DFT results

At the HSE06-D3(BJ)//r2SCAN+rVV10 level, the etch step (*Ge)SiHCl2 + H(g) → *Ge• + SiH2Cl2(g) (H• breaking the last Si-Ge back bond, from the Si side) on Ge(111) whose top-layer Ge atoms each carry one H (lateral cell area of 1.25 nm²) (remark: this method missed its lab check on barriers; any barrier to the etchant's arrival is left out; its electronic state is in doubt; semilocal DFT tends to lower or remove radicals' barriers; the saddle covers only a later part of the step; the saddle covers only part of the step) shows a reverse barrier (from the adsorbed products) of 0.47 eV.
At the r2SCAN+rVV10 level, the reaction Si2H6(g) → SiH3* + SiH3* (dissociative adsorption) at the two atoms of one dimer (bare As and bare As) on clean AlAs(001)-c(4×4)β surface (centrally placed dimer of its block, 1.28 nm² slab cell) (remark: this method missed its lab check on barriers; other bonds change too) shows a reverse barrier of 0.89 eV.
At the r2SCAN+rVV10 level, a V_O defect in the vicinity of the polar-face 4H-SiC/nitrided SiO2 interface (0.6 Å into the amorphous SiO2 from interface 2, the C face, (000-1), of 4H-SiC against nitrided SiO2, total charge 0, reaction: Si-C + H2 → Si-H + H-C) (remark: one path at one site in one model; may include a change elsewhere in the stack; not checked against measurements) shows a reverse barrier of 2.34 eV.
At the HSE06-D3(BJ)//r2SCAN+rVV10 level, the etch step CCl4(g) → CCl3 (on 2 Al) + Cl (on 1 Al), where the CCl3 is held only through its Cl, with no bond from its C to the surface (CCl4 breaking its C-Cl bond) on clean (10-10) facet of AlN (periodic slab with a lateral area of 0.93 nm²) (remark: not checked against measurements; a far lower form of the product probably exists) shows a reverse barrier of 0.94 eV.
At the HSE06-D3(BJ)//r2SCAN+rVV10 level, the reaction O-Ti(OiPr)3* + H2O → O-Ti(OH)(OiPr)2* + iPrOH (co-reactant's ligand exchange; following O-H* + Ti(OiPr)4 → O-Ti(OiPr)3* + iPrOH; the grafted Ti is bonded to one O and one OH of the surface) on hydroxylated anatase TiO2(001), OH_t density = 4.7 nm⁻² (t = terminal) (1.28 nm² slab cell) (remark: r2SCAN+rVV10 missed its lab check on barriers; a higher saddle may lie on the way; a lower path may exist; other bonds change too; the saddle covers only a later part of the step; the saddle covers only part of the step) shows a reverse barrier (from the adsorbed products) of 0.06 eV.
According to LC-ωPBE, a Si dangling bond (backed by three Si) near the interface of HfSiO4 on Si(001) (0.6 Å into the Si from interface 1, the upper (001) face of Si against HfSiO4, total charge 0, reaction: Si• + H2S → Si-SH + H) (remark: one path at one site in one model; a route with other bond changes is lower; the released atom ends up bonded, not free; an end point may not be fully relaxed; more than one step, with one saddle converged; not checked against measurements) has a reverse barrier of 0.43 eV.
According to ωB97M-V//r2SCAN+rVV10, the ligand transfer F* + HI → I* + HF, which hands I to a top Sc atom (originally bonded to 5 F) on ScF3(100) at its fivefold site (1.62 nm² cell) (remark: r2SCAN+rVV10 missed its lab check on barriers; a barrierless path may exist; a higher saddle may lie on the way; the saddle covers only a later part of the step; the saddle covers only part of the step; the saddle may be that of another motion) has a reverse barrier (from the adsorbed products) of 0.02 eV.
At the HSE level, an interfacial O vacancy in the SiO2/Si(001) model 3 (0.9 Å into the Si from interface 1, total charge 0, reaction: Si-Si + H2O → Si-OH + H-Si) (remark: one path at one site in one model; the bonds that change differ from those named; not checked against measurements) shows a reverse barrier of 1.40 eV.